Calculations on interstitial Cl in RuAl (space group Pm-3m) (most stable site, Cl next to 2 Al and 4 Ru, Cl taken from HCl with release of H2) with RPBE on rescaled r2SCAN geometries (remark: not checked against measurements) yield a solution energy (without zero-point energy) of 5.85 eV and a solution energy (with zero-point energy from r2SCAN) of 5.88 eV. With RPBE on r2SCAN geometries, we obtain for Mn substituting for Al (MnAl) in TiAlN₂ (space group I4₁/amd) (ordered alloy) (remark: not checked against measurements) a solution energy (against bulk Mn and bulk Al) of 1.51 eV. With r2SCAN+rVV10, we obtain for one Kr atom in a-HfO₂ (at the minimum-energy site of one simulation cell, centre 2.45 Å from the closest atom of the guest-free glass, closest contact Kr···O = 2.68 Å) (remark: not checked against measurements; a learned potential made the glass) a solution energy (from the free gas, negative if bound) of 1.28 eV and a zero-point correction to the solution energy of 0.03 eV. With r2SCAN on r2SCAN+rVV10 geometries, we obtain for one H2 molecule in non-crystalline SiCN hydrogenated to 39 at.% H (cell formula Si₃₆N₂₂C₂₈H₅₄) (lowest-energy interstitial site of one cell, centre 2.61 Å from the nearest pristine host atom, shortest nonbonded contact H···H 2.62 Å) (remark: not checked against measurements; the glass is a bond-switching model) a solution energy (from the free gas, negative if bound) of -0.03 eV. With r2SCAN on r2SCAN+rVV10 geometries, we obtain for one Kr atom in organosilicate glass (SiCOH) with CH3/Si = 1/3 (Si₃₀C₁₀O₅₅H₃₀ model) (at the minimum-energy site of one simulation cell, centre 2.62 Å from the closest atom of the guest-free glass, closest contact Kr···H = 2.92 Å) (remark: not checked against measurements; the glass is a bond-switching model) a solution energy (from the free gas, negative if bound) of -0.04 eV. With HSE06 on r2SCAN geometries, we obtain for an added Y atom in organosilicate glass (SiCOH), methyl-to-silicon ratio 2:3 (defect charge +1, E_F at mid-gap, mean over cells (lowest-energy site in each)) (remark: not checked against measurements; the glass is a bond-switching model) a solution energy (against a free Y atom) of -4.72 eV. With rev-vdW-DF2 on r2SCAN+rVV10 geometries, we obtain for one HCl molecule in hydrogenated a-Si containing 10 atomic percent hydrogen (represented by H₁₂Si₁₀₈) (at the minimum-energy site of one simulation cell, centre 2.38 Å from the closest atom of the guest-free glass, closest contact H···Si = 2.23 Å) (remark: not checked against measurements; a learned potential made the glass; for the intact gas, which may also react with the glass) a solution energy (from the free gas, negative if bound) of -0.17 eV. With r2SCAN meta-GGA, we obtain for Zn substituting for Ni (ZnNi) in NiAl (space group Pm3̄m) (rich conditions defined by equilibrium with the elemental solids or by vacancy formation energies falling to zero, other intermetallic or compound phases disregarded) (remark: not checked against measurements) a solution energy (Ni-rich, Zn from bulk Zn) of 1.41 eV and a solution energy (Al-rich, Zn from bulk Zn) of 0.35 eV. Calculations on interstitial Na in a-SiCN:H with 21 at.% H (defect charge +1, E_F at mid-gap, mean over cells (lowest-energy site in each)) with HSE06 on r2SCAN geometries (remark: not checked against measurements; the glass is a bond-switching model; the guest binds to a flaw of the glass in some cells; the glass settled further in some cells) yield a solution energy (against a free Na atom) of -1.67 eV. Calculations on interstitial N in RhSi (space group Pnma) (most stable site, N next to 3 Si and 1 Rh, N taken from N2 gas) with r2SCAN+rVV10 on rescaled r2SCAN geometries (remark: not checked against measurements) yield a solution energy (without zero-point energy) of 1.99 eV and a solution energy (with zero-point energy from r2SCAN) of 2.03 eV. With rev-vdW-DF2 on r2SCAN+rVV10 geometries, we obtain for one Ne atom in amorphous silicon oxycarbide with 9% C and no H (modelled as Si42C10O64) (at one cell's lowest site, centred 2.92 Å from the nearest atom of the undisturbed glass, closest contact Ne to O 2.92 Å) (remark: not checked against measurements; the glass is a bond-switching model) a solution energy (from the free gas, negative if bound) of -0.09 eV. With RPBE on r2SCAN geometries, we obtain for Al substituting for Si (AlSi) in MoSi₂ (space group I4/mmm) (rich conditions defined by equilibrium with the elemental solids or by vacancy formation energies falling to zero, other intermetallic or compound phases disregarded) (remark: not checked against measurements; may not be converged with the cell's size) a solution energy (Mo-rich, Al from bulk Al) of -0.65 eV and a solution energy (Si-rich, Al from bulk Al) of 0.04 eV. With RPBE on r2SCAN geometries, we obtain for Ru_i in amorphous NbN (initially placed in the largest voids and relaxed, averaged over sites) (remark: not checked against measurements; a learned potential made the glass; the glass settled further at some sites) a solution energy (against bulk Ru) of 0.63 eV. With PBE0-D3(BJ) on r2SCAN+rVV10 geometries, we obtain for one He atom in a-InGaZnO₄ (at the minimum-energy site of one simulation cell, centre 2.49 Å from the closest atom of the guest-free glass, closest contact He···O = 2.55 Å) (remark: not checked against measurements; a learned potential made the glass) a solution energy (from the free gas, negative if bound) of 0.07 eV. With r2SCAN meta-GGA, we obtain for an extra La atom in amorphous TiN (relaxed from the largest voids, mean over sites) (remark: not checked against measurements; a learned potential made the glass; the glass settled further at some sites) a solution energy (against bulk La) of -0.35 eV. With PBEsol on r2SCAN geometries, we obtain for Au substituting for Si (AuSi) in TiSi₂ (space group Fddd) (remark: not checked against measurements) a solution energy (against bulk Au and bulk Si) of 1.83 eV. With RPBE on r2SCAN geometries, we obtain for an interstitial Al atom (Alᵢ) in WSi₂ (space group I4/mmm) (remark: not checked against measurements; may not be converged with the cell's size; it pushes an atom of Si off its site) a solution energy (against bulk Al) of 5.67 eV. Calculations on Ag on Mo's site in MoN (space group Pnma) with PBEsol on r2SCAN geometries (remark: not checked against measurements; the perfect host can distort, which makes this less sure) yield a solution energy (against bulk Ag and bulk Mo) of 3.76 eV. With r2SCAN+rVV10 on r2SCAN geometries, we obtain for an interstitial Co atom in a-SiC:H with 42% H (defect charge +1, E_F at mid-gap, mean over cells (lowest-energy site in each)) (remark: not checked against measurements; the glass is a bond-switching model) a solution energy (against bulk Co) of 2.23 eV and a solution energy (against a free Co atom) of -2.66 eV. With r2SCAN meta-GGA, we obtain for the bound S–vacancy pair, with the vacancy on the Al site, in TiAl (space group P4/mmm) (8 Ti and 4 Al around S, counting Al vacancy formation relative to pure Al, S supplied by H₂S with loss of H₂) (remark: not checked against measurements; run without spin, though r2SCAN would give the crystal moments) a solution energy (without zero-point energy) of 0.48 eV and a solution energy (with zero-point energy) of 0.37 eV. With r2SCAN meta-GGA, we obtain for an excess La atom dissolved in P-doped SiO2 glass with P:Si of 1:8 (defect charge +1, E_F at mid-gap, mean over cells (lowest-energy site in each)) (remark: not checked against measurements; the glass is a bond-switching model) a solution energy (against bulk La) of -3.22 eV and a solution energy (against a free La atom) of -7.15 eV. With r2SCAN+rVV10 on r2SCAN geometries, we obtain for an excess Al atom dissolved in P-doped SiO2 glass with P:Si of 1:8 (q = 0, average of the lowest-energy sites of the cells) (remark: not checked against measurements; the glass is a bond-switching model; charge or spin leaves the guest in some cells) a solution energy (against bulk Al) of -1.62 eV and a solution energy (against a free Al atom) of -5.36 eV. Calculations on Mo_i in amorphous W₃₆Si₁₄N₅₀ (initially placed in the largest voids and relaxed, averaged over sites) with PBEsol on r2SCAN geometries (remark: not checked against measurements; a learned potential made the glass; the glass settled further at some sites) yield a solution energy (against bulk Mo) of 0.14 eV. With r2SCAN+rVV10, we obtain for one N2 molecule in phosphorus-doped oxide (PSG) with 1 P per 8 Si (Si₃₂P₄O₇₄ cell) (at the minimum-energy site of one simulation cell, centre 3.21 Å from the closest atom of the guest-free glass, closest contact N···O = 3.08 Å) (remark: not checked against measurements; the glass is a bond-switching model) a solution energy (from the free gas, negative if bound) of -0.34 eV and a zero-point correction to the solution energy of 0.02 eV.